bilayer with AlOCl on top of Bi2Se3; HSE06 with r²SCAN's spin-orbit shift; theoretical energy gap of Bi2Se3: 0.915 eV; theoretical energy gap of AlOCl: 7.51 eV
bilayer with GeS on top of ZrS3; HSE06 with r²SCAN's spin-orbit shift; theoretical energy gap of ZrS3: 2.01 eV; theoretical energy gap of GeS: 2.38 eV
bilayer with MoTe2 on top of WTe2; HSE06 with r²SCAN's spin-orbit shift; theoretical energy gap of WTe2: 1.14 eV; theoretical energy gap of MoTe2: 1.37 eV
bilayer with HgI2 on top of ZrSe3; HSE06 with r²SCAN's spin-orbit shift; theoretical energy gap of ZrSe3: 1.22 eV; theoretical energy gap of HgI2: 2.56 eV
bilayer with LaOBr on top of WSe2; HSE06 with r²SCAN's spin-orbit shift; theoretical energy gap of WSe2: 1.72 eV; theoretical energy gap of LaOBr: 5.54 eV
bilayer with WSe2 on top of PtS2; HSE06 with r²SCAN's spin-orbit shift; theoretical energy gap of PtS2: 2.62 eV; theoretical energy gap of WSe2: 1.72 eV
bilayer with SnSe on top of PtTeS; HSE06 with r²SCAN's spin-orbit shift (remark: unreliable, as it has next to no gap); theoretical energy gap of PtTeS: 1.23 eV; theoretical energy gap of SnSe: 1.51 eV
CH on PtSeS; HSE06 with r²SCAN's spin-orbit shift; theoretical energy gap of PtSeS: 2.11 eV; theoretical energy gap of CH: 4.32 eV
bilayer with ZrSeS on top of ZrS2; HSE06 with r²SCAN's spin-orbit shift; theoretical energy gap of ZrS2: 1.98 eV; theoretical energy gap of ZrSeS: 1.38 eV
bilayer with CF on top of WSe2; HSE06 with r²SCAN's spin-orbit shift; theoretical energy gap of WSe2: 1.72 eV; theoretical energy gap of CF: 4.91 eV
bilayer with BiI3 on top of InSe; HSE06 with r²SCAN's spin-orbit shift; theoretical energy gap of InSe: 2.39 eV; theoretical energy gap of BiI3: 2.16 eV
bilayer with ZrSeS on top of HfSe2; HSE06 with r²SCAN's spin-orbit shift; theoretical energy gap of HfSe2: 1.13 eV; theoretical energy gap of ZrSeS: 1.38 eV
bilayer with WTe2 on top of antimonene; HSE06 with r²SCAN's spin-orbit shift; theoretical energy gap of antimonene: 1.47 eV; theoretical energy gap of WTe2: 1.14 eV
bilayer with WSe2 on top of ZrS3; HSE06 with r²SCAN's spin-orbit shift; theoretical energy gap of ZrS3: 2.01 eV; theoretical energy gap of WSe2: 1.72 eV
bilayer with Ca(OH)2 on top of PdS2; HSE06 with r²SCAN's spin-orbit shift; theoretical energy gap of PdS2: 2.21 eV; theoretical energy gap of Ca(OH)2: 5.13 eV
WTeSe on HfSeS; HSE06 with r²SCAN's spin-orbit shift; theoretical energy gap of HfSeS: 1.41 eV; theoretical energy gap of WTeSe: 1.49 eV
bilayer with TiNBr on top of SiH; HSE06 with r²SCAN's spin-orbit shift (remark: unreliable, as it has next to no gap); theoretical energy gap of SiH: 2.91 eV; theoretical energy gap of TiNBr: 1.60 eV
bilayer with MgCl2 on top of Bi2Se3; HSE06 with r²SCAN's spin-orbit shift; theoretical energy gap of Bi2Se3: 0.915 eV; theoretical energy gap of MgCl2: 7.44 eV
bilayer with SnS on top of WSi2N4; HSE06 with r²SCAN's spin-orbit shift; theoretical energy gap of WSi2N4: 2.73 eV; theoretical energy gap of SnS: 2.13 eV
bilayer with CdBr2 on top of Mo0.75W0.25Te2; HSE06 with r²SCAN's spin-orbit shift; theoretical energy gap of Mo0.75W0.25Te2: 1.33 eV; theoretical energy gap of CdBr2: 4.38 eV
bilayer with Mo0.25W0.75S2 on top of HfSeS; HSE06 with r²SCAN's spin-orbit shift; theoretical energy gap of HfSeS: 1.41 eV; theoretical energy gap of Mo0.25W0.75S2: 2.05 eV
bilayer with CH on top of SnSe2; HSE06 with r²SCAN's spin-orbit shift (remark: unreliable, as it has next to no gap); theoretical energy gap of SnSe2: 1.45 eV; theoretical energy gap of CH: 4.32 eV
WTeS on MoSe2; HSE06 with r²SCAN's spin-orbit shift; theoretical energy gap of MoSe2: 1.79 eV; theoretical energy gap of WTeS: 1.65 eV
bilayer with PbI2 on top of WSi2N4; HSE06 with r²SCAN's spin-orbit shift; theoretical energy gap of WSi2N4: 2.73 eV; theoretical energy gap of PbI2: 2.54 eV